First-principles data

Crystal	Space group	System	Method	Remark	Result	expt.
CdO	P4_2/mnm	-	BLYP	-	lowest zone-centre optic mode frequency (negative when imaginary) 33.56 1/cm	-
CrCl3	-	sheet, +3% biaxial strain in its plane	LDA (VWN)	-	largest local spin magnetic moment μ_spin 2.728 Bohr magnetons	-
zinc-blende AlAs	F-43m	at 4 GPa	HSE06@PBE	-	theoretical band gap Eg 2.07 eV	AlAs (zincblende, F-43m) at ambient pressure: band gap = 2.15 eV (300 K, indirect, excitonic gap, photoluminescence)
PdTe2	-	isolated sheet, biaxial strain ε∥ = -1%	r2SCAN meta-GGA	-	strain energy 1.661 meV per atom; mean normal membrane stress (tension positive) -0.397 N/m	-
Nb2AlC MAX phase	P63/mmc	-	PW91	-	average DOS within approximately ±0.2 eV of the Fermi level 0.398 states/eV per atom	-
Sn2SSe	-	sheet	rSCAN	-	VBM depth below vacuum 4.43 eV	-
HfW	Cmmm	-	r2SCAN meta-GGA	without LO-TO splitting	ω_max(Γ) 155 1/cm	-
Ni2OS	P3m1	-	MACE-MPA-0 (machine-learned potential)	without LO-TO splitting	ω_max(Γ) 404 1/cm	-
InB3N3As	P3m1	-	DFT (PBE)	-	average DOS within approximately ±0.2 eV of the Fermi level 0.150 states/eV per atom	-
MnS	I-4m2	under biaxial strain of -2% in the (001) plane	DFT (PBEsol)	-	largest local spin magnetic moment μ_spin 3.719 Bohr magnetons; strain energy 3.184 meV per atom; mean biaxial stress (tension positive) -1.183 GPa	unstrained MnS (α, Fm-3m): ordered moment = 5 μB (for Mn, 4.2 K)
pyrite-type PdSb2	-	-	DFT (PBE)	-	average DOS within approximately ±0.4 eV of the Fermi level 0.377 states/eV per atom	-
Fe2CoNi2	I4mm	-	MACE-MPA-0 (machine-learned potential)	-	mean atomic volume 11.4 Å^3/atom	-
ordered AlAs0.875Sb0.125	Pm	-1.2% [010] uniaxial strain	r2SCAN meta-GGA	-	hole effective mass (harmonic mean over directions) 0.329 m₀; strain energy 1.266 meV per atom; uniaxial stress (+ tensile, − compressive) -1.420 GPa	-
ordered Sn0.25Ge0.75Se	Pm	+1.5% [010] uniaxial strain	DFT (PBE)	-	theoretical band gap Eg 0.61 eV	-
BiVO4	P4/nbm	+2.4% [100] uniaxial strain	DFT (PBEsol)	-	strain energy 2.359 meV per atom; uniaxial stress (+ tensile, − compressive) 2.513 GPa	-
ordered MoS0.25Se1.75	P3m1	under biaxial strain of -2% in the (0001) plane	rev-vdW-DF2	-	hole effective mass (harmonic mean over directions) 1.613 m₀; strain energy 11.85 meV per atom; mean biaxial stress (tension positive) -4.724 GPa	-